Compound; Symmetry; Case; Theory; Result
Mo4S3Se2Te3; P3m1; -; PBE+D3(BJ); "lattice parameter a 3.301 angstrom; lattice parameter c 25.58 angstrom; mass density 7.019 g/cm³; mean distance to the closest neighbouring atom 2.531 angstrom"
WMoGe₂Si₂; Cm; -2% biaxial strain in the (001) plane; PBEsol; "lattice parameter a 7.846 angstrom; b lattice parameter 4.509 angstrom; lattice parameter c 9.269 angstrom; mass density 9.746 g/cm³; mean distance to the closest neighbouring atom 2.584 angstrom; smallest first-neighbour distance of tungsten 2.588 angstrom"
Sc₂InAlO₆; R3; -; PBE; "lattice parameter a 5.286 angstrom; lattice parameter c 14.16 angstrom; mass density 4.764 g/cm³; mean distance to the closest neighbouring atom 1.998 angstrom"
TaWSi₂C₄; P3m1; -; r²SCAN; "lattice parameter a 3.168 angstrom; lattice parameter c 10.98 angstrom; mass density 8.158 g/cm³; mean distance to the closest neighbouring atom 1.946 angstrom; smallest first-neighbour distance of tantalum 2.048 angstrom; distance from Ta to its farthest first-shell neighbor 2.160 angstrom"